Crystal  Space group  System  Functional  Remark  Result
amorphous multicomponent oxide with In, Ga and Zn cations in a mole ratio of 4:1:1  -  hydroxyl's O at interstitial H (charge +1)  r2SCAN with a full core hole  such values missed their lab check; a learned potential made the glass; some sites aren't minima in HSE06; some sites include a lasting rearrangement of the glass  shift of the onset of the O K-edge absorption (relative to the same atom without the defect, mean over the 3 sites where it's bonded to 2 In) 1.96 eV; site-averaged O K-edge onset shift ΔE_onset for O bonded to 2 In and 1 Zn (5 sites, relative to the same atom in the defect-free cell) 1.74 eV; shift of the onset of the O K-edge absorption (relative to the same atom without the defect, mean over the 5 sites where it's bonded to 3 In) 2.12 eV; first-moment (centroid) shift ΔE of the O K-edge absorption versus the same atom in the defect-free host, mean for 16 sites 1.03 eV; shift in the centre of gravity of the O K-edge absorption with respect to the same atom in the absence of the defect, minimum across 16 sites 0.72 eV; highest value over 16 sites of the oxygen K-edge X-ray absorption centroid shift, referenced to the same atom without the defect 1.31 eV
NH₃(ads) → NH₂(ads) + H(ads) on Al-terminated Al₃Ta(110)  -  -  harmonic transition-state theory on rev-vdW-DF2  this method missed its lab check on barriers  log10 k_fwd (s⁻¹) at 200 °C 1.7; log10 k_fwd (s⁻¹) at 300 °C 3.6; log10 k_fwd (s⁻¹) at 400 °C 4.9; log10 of the reactive sticking probability at 300 °C -4.5
gas-phase dissociation GaMe2(nPr) → GaMe2 + nPr  -  -  r2SCAN-D4//ωB97X-D3(BJ)  not checked against measurements  BDE(0 K) 2.79 eV
gaseous SrCp  -  name: (cyclopentadienyl)strontium  ωB97M-V//ωB97X-D3(BJ)  not checked against measurements  vertical ionization energy 4.82 eV; adiabatic IP 4.78 eV; VEA 0.71 eV; electron affinity (adiabatic) 0.81 eV; vertical detachment energy of the anion 0.81 eV
V_O+H+F near the interface of amorphous HfO₂ on amorphous In₂O₃  -  0.6 Å into the amorphous In2O3 from interface 1  HSE06  one site in one model; not checked against measurements  binding energy (positive if bound) relative to a free H atom and a free F atom (charge 0 before and after) 6.71 eV
TS3 (Si–N bond cleavage, Si nitride model cluster SiF₃-N(SiH₃)₂, aqueous HF₂⁻ etchant)  -  3 further explicit waters, etchant at 1 mol/L, associative path; at this point: 2 H transfers  ωB97M-V/SMD//B3LYP-D4  -  WBI of the Si–N bond to the leaving group 0.53; charge of the central Si in Knizia's intrinsic atomic orbital scheme 1.95 e; leaving-nitrogen IAO charge -1.29 e
beryllium-substituted zincblende GaN with a cation-site dopant fraction of 12.5% balanced by vacancies at 4.17% of the nitrogen positions  -  stress-free, one quasi-random Ga42Be6N46 cell  r2SCAN+rVV10  -  Bader charge of Ga (average) 1.63 e; Bader charge of Be (average) 1.72 e; Bader charge of N (average) -1.72 e
gas-phase dissociative ionization e⁻ + MoMeF → MoMe + F⁺ + 2 e⁻  -  -  B2GP-PLYP-D3(BJ)//ωB97X-D3(BJ)  not checked against measurements  0 K thermochemical threshold energy 22.54 eV
unsupported 6-cation-layer Hf₀.₅Zr₀.₅O₂ (100) slab cleaved from the antipolar Pbca phase  -  indexed on a 10.0 × 5.2 × 5.1 Å cell, Hf and Zr in alternate planes, with 2 × (O replaced by NH) on each face per 27 Å² cell  LDA on r2SCAN+rVV10 geometries  not checked against measurements; sensitive to the arrangement of H  absolute difference in E_vac between the top and bottom surfaces 0.00 eV
gas-phase abstraction Ti(N(CH3)2)4 + CH3 → Ti(CH3NCH2)(N(CH3)2)3 + CH4  -  -  transition-state theory with Eckart tunneling on PW6B95-D3(BJ)//ωB97X-D3(BJ)  not checked against measurements  log10 rate constant (cm3 molecule-1 s-1, 100 °C, high-P limit) -15.1; log10 rate constant (cm3 molecule-1 s-1, 200 °C, high-P limit) -14.6; log10 rate constant (cm3 molecule-1 s-1, 300 °C, high-P limit) -14.3; log10 rate constant (cm3 molecule-1 s-1, 400 °C, high-P limit) -14.0
Hf in place of one Si atom 4.6 Å below the Si-terminated NiSi2(111) surface  -  -  rev-vdW-DF2  this method missed its lab check on pure metals  Hf-for-Si substitution energy vs. solid hafnium and silicon 0.03 eV
CCHCC* on Cu(111)  -  -  rev-vdW-DF2  -  Bader net charge Q_ads -1.08 e; change in work function due to adsorption of one adsorbate per 0.9 nm² -0.17 eV; maximum harmonic vibrational wavenumber of the adsorbate 3003 cm-1
complexation reaction [Cu(NO₃)(H₂O)₃] + NO₃⁻ → [Cu(NO₃)₂(H₂O)₂]⁻ + H₂O in water  -  ligand, in any protonation state: nitrate  PBE0-D3(BJ)/SMD//B3LYP-D4 with 12 explicit outer waters  the same calculation in ωB97M-V/SMD missed its lab check; the method's mean absolute error on like measurements is 2.2 log units  base-10 logarithm of the binding constant K at 25 °C 0.6
gas-phase electron–BiF₄ collision process yielding the BiF₃⁺ fragment ion, a neutral F atom and 2 free electrons  -  -  PBE0-D3(BJ)//ωB97X-D3(BJ)  not checked against measurements  0 K thermochemical threshold energy 13.36 eV
indium phosphide (InP)  #216  (110) cleavage through a layer of interstitial H, 8.11 H per nm² or 2 per primitive cell of the plane, neutral cell, cut between atomic planes 2.09 Å apart, with In and P outermost on both sides, with H in the crystal before cleaving  r2SCAN  the guests' form in the crystal is probably only metastable; on a k-mesh that may miss the band edges  theoretical bandgap with any defect states taken into account 0.98 eV
amorphous HfO2 with 6.7 OH per nm²  -  reaction [C2H5S]* + HfCl4 → Cl* + [C2H5S]HfCl3 at a full inhibitor layer of ethanethiol (bound by EtSH + OH* → C2H5S* + H2O; 3.3 per nm²), 1.19 nm² cell, gas at 10 Pa  transition-state theory on HSE06-D3(BJ)//r2SCAN+rVV10  not checked against measurements; from a constrained structure, not a true saddle; in the adsorbed product the ligand only bridges to the surface; one patch of a glass that a learned potential made; the constraint may raise the top; the products lie above the transition state; with estimated vibrations  log₁₀ of the net reaction rate per surface site (s⁻¹) at 150 °C, side reactions ignored -1.5; log₁₀ of the net reaction rate per surface site (s⁻¹) at 250 °C, side reactions ignored 2.6; log₁₀ of the net reaction rate per surface site (s⁻¹) at 350 °C, side reactions ignored 3.8